PBEsol gives Zr2AgGa (space group P4/mmm) a B0 of 119 GPa.

PET-OMAD-S (machine-learned potential) gives Ge4SnTe5 (space group Immm) a B0 of 49 GPa.